crystal & system & theory & remark & IAO-derived net atomic charge q(N) in the ground state [e] \\
\hline
Si3N4 on the polar faces of Al0.25Ga0.75N & N atom (bonded to 2 Al at 1.83 to 2.02 Å and 2 Ga at 1.90 Å; 4.6 Å from the defect's centre; 1.3 Å into the Al0.25Ga0.75N from the interface at the N face (000-1) of Al0.25Ga0.75N) at an N vacancy (charge 0; spin moment 1 μB; 5.8 Å into the Al0.25Ga0.75N from the interface at the N face (000-1) of Al0.25Ga0.75N) in a stack & HSE & one small model of the interface & -1.01 \\